Computed values

Crystal	System	Theory	Remark	Result
an N vacancy with added H and F near the interface of Al2O3 on GaN(0001)	1.5 Å into the GaN from interface 1, the Ga face, (0001), of GaN against Al2O3	TASK	one site in one model; a metastable level in HSE06; the same calculation in HSE06 missed its lab check	transition level above valence band of GaN (0/-1) 1.57 eV
near-interface interstitial H atom in the Al2SiO5-on-GaN(0001) stack	in a-Al2SiO5, 2.8 Å from interface 2 with the N face (000-1) of GaN, relaxed with 1 O bond(s) at charge +1 and 1 Al bond(s) at charge -1	HSE	one site in one model; a metastable level; this method missed its lab check	transition level above valence band of GaN (0/-1) 1.50 eV; transition level below conduction band of GaN (0/-1) 1.71 eV; transition level above valence band of amorphous Al2SiO5 (0/-1) 2.41 eV; transition level below conduction band of amorphous Al2SiO5 (0/-1) 3.31 eV
SiO2/GaN(1-100) interface with a nearby oxygen vacancy	4.5 Å deep in the a-SiO2 layer measured from interface 1, bonded to 2 Si	HISS	one site in one model; a metastable level in HSE06; not converged with the cell's size; the same calculation in HSE06 missed its lab check	transition level above valence band of GaN (+2/+1) 1.70 eV
an N vacancy with added 2 H near the interface of Si3N4 on the polar faces of GaN	1.5 Å into the amorphous Si3N4 from interface 1, the Ga face, (0001), of GaN against Si3N4	TASK	one site in one model; a metastable level in HSE06; the passivant doesn't stay bonded at the defect; the defect moves or rebonds away from this site; the same calculation in HSE06 missed its lab check	transition level above valence band of GaN (+3/+2) 1.37 eV
Ga vacancy near the interface of coherently strained Al0.25Ga0.75N on GaN(0001)	GaN (0001) Ga-face against Al0.25Ga0.75N, interface 1, 3.6 Å into GaN, site bonded to 4 N	r²SCAN	one site in one model; the defect moves or rebonds away from this site; the same calculation in HSE06 missed its lab check	transition level above valence band of GaN (+3/0) 0.13 eV
Ga vacancy near the interface between HfO2 and GaN(0001)	GaN (0001) Ga-face against HfO2, interface 1, 6.1 Å into GaN, site bonded to 4 N	TASK	one site in one model; the same calculation in HSE06 missed its lab check	transition level above valence band of GaN (0/-1) 0.81 eV